- Mg2Zn4SeTe5 (space group P3m1, trigonal), neutral point defect Zn_Te (site 5 of 5), supercell of 36 atoms: r²SCAN average outward displacement of the defect's nearest neighbors -0.060 Å, largest atomic shift in the host crystal 0.073 Å
- TiTa3W2N6 (space group P3m1, trigonal), neutral point defect v_W (site 1 of 2), supercell of 48 atoms: r²SCAN average outward displacement of the defect's nearest neighbors 0.043 Å, largest atomic shift in the host crystal 0.123 Å
- ordered AlAs0.6Sb0.4 (space group R3m, rhombohedral), neutral point defect v_As (site 2 of 3), supercell of 40 atoms: r²SCAN average outward displacement of the defect's nearest neighbors -0.364 Å, largest atomic shift in the host crystal 1.026 Å
- Hf4Nb2TiC7 (space group Imm2, orthorhombic), neutral point defect v_C (site 6 of 7), supercell of 28 atoms: r²SCAN average outward displacement of the defect's nearest neighbors 0.105 Å, largest atomic shift in the host crystal 0.161 Å
- NbPt12Al3 (space group P4/mmm, tetragonal), neutral point defect v_Pt (site 4 of 5), supercell of 32 atoms: r²SCAN average outward displacement of the defect's nearest neighbors -0.062 Å, largest atomic shift in the host crystal 0.174 Å
- Cs2PdH2 (space group I4/mmm, tetragonal), neutral point defect v_Pd, supercell of 25 atoms: r²SCAN average outward displacement of the defect's nearest neighbors 0.336 Å, largest atomic shift in the host crystal 0.336 Å
- ScNiSi3 (space group Cmmm, orthorhombic), neutral point defect v_Si (site 3 of 3), supercell of 50 atoms: r²SCAN average outward displacement of the defect's nearest neighbors -0.141 Å, largest atomic shift in the host crystal 0.188 Å
- Sr2IrZn (space group R3m), neutral Ir-on-Zn antisite, 28-atom cell: r²SCAN average outward displacement of the defect's nearest neighbors -0.019 Å, largest atomic shift in the host crystal 0.039 Å
- NbMoCo4 (space group P-6m2), neutral Mo vacancy, 36-atom cell: r²SCAN average outward displacement of the defect's nearest neighbors -0.030 Å, largest atomic shift in the host crystal 0.135 Å
- ordered In0.5Al0.5P0.25Sb0.75 (space group Pm, monoclinic), neutral point defect v_In (next to 1 P and 3 Sb), supercell of 32 atoms: r²SCAN average outward displacement of the defect's nearest neighbors -0.312 Å, largest atomic shift in the host crystal 0.731 Å
- Hf2Zr2S5Se3 (space group Pm), neutral S-on-Se antisite (site 3 of 3), 24-atom cell: r²SCAN+D3(BJ) average outward displacement of the defect's nearest neighbors -0.022 Å, largest atomic shift in the host crystal 0.023 Å
- Ti3In (space group Pm-3n, cubic), neutral point defect Ti_In, supercell of 32 atoms: r²SCAN average outward displacement of the defect's nearest neighbors -0.088 Å, largest atomic shift in the host crystal 0.108 Å
- CaLaNi4In2 (space group Pmm2), neutral La vacancy, 32-atom cell: r²SCAN average outward displacement of the defect's nearest neighbors -0.201 Å, largest atomic shift in the host crystal 0.328 Å
- AuBi2Te (space group R-3m, rhombohedral), neutral point defect Au_Bi, supercell of 28 atoms: r²SCAN average outward displacement of the defect's nearest neighbors -0.184 Å, largest atomic shift in the host crystal 0.242 Å
- BaInAuGe2 (space group I4mm, tetragonal), neutral point defect v_Au, supercell of 25 atoms: r²SCAN average outward displacement of the defect's nearest neighbors -0.113 Å, largest atomic shift in the host crystal 0.161 Å
- CaPdRuGe2 (space group I-4m2), neutral Ca vacancy, 25-atom cell: r²SCAN average outward displacement of the defect's nearest neighbors -0.002 Å, largest atomic shift in the host crystal 0.048 Å
- Nb3Ru4Cu (space group I4/mmm, tetragonal), neutral point defect v_Nb (8-fold site), supercell of 32 atoms: r²SCAN average outward displacement of the defect's nearest neighbors -0.033 Å, largest atomic shift in the host crystal 0.155 Å
- ZrSnS2Te2 (space group P-3m1, trigonal), neutral point defect Te_Sn, supercell of 24 atoms: r²SCAN+D3(BJ) average outward displacement of the defect's nearest neighbors 0.053 Å, largest atomic shift in the host crystal 0.057 Å
- ordered In0.125Ga0.375Al0.5As (space group Pm, monoclinic), neutral point defect v_As (site 6 of 8), supercell of 64 atoms: r²SCAN average outward displacement of the defect's nearest neighbors -0.246 Å, largest atomic shift in the host crystal 0.470 Å
- In5AlP4As2 (space group Pm), neutral P-on-As antisite (next to 2 Al and 2 In), 24-atom cell: r²SCAN average outward displacement of the defect's nearest neighbors -0.056 Å, largest atomic shift in the host crystal 0.059 Å
- Ti3TaC2N2 (space group R-3m, rhombohedral), neutral point defect v_Ti (next to 6 N), supercell of 32 atoms: r²SCAN average outward displacement of the defect's nearest neighbors 0.092 Å, largest atomic shift in the host crystal 0.093 Å
- Ir5In3 (space group Cmmm, orthorhombic), neutral point defect v_Ir (site 2 of 3), supercell of 32 atoms: r²SCAN average outward displacement of the defect's nearest neighbors -0.009 Å, largest atomic shift in the host crystal 0.095 Å
- W3VS7Se (space group Pm, monoclinic), neutral point defect Va_S (site 1 of 7), supercell of 24 atoms: r²SCAN+D3(BJ) average outward displacement of the defect's nearest neighbors 0.040 Å, largest atomic shift in the host crystal 0.139 Å
- Ag12Zn3Ga (space group P4/mmm, tetragonal), neutral point defect Zn_Ag (site 1 of 5), supercell of 32 atoms: r²SCAN average outward displacement of the defect's nearest neighbors -0.034 Å, largest atomic shift in the host crystal 0.056 Å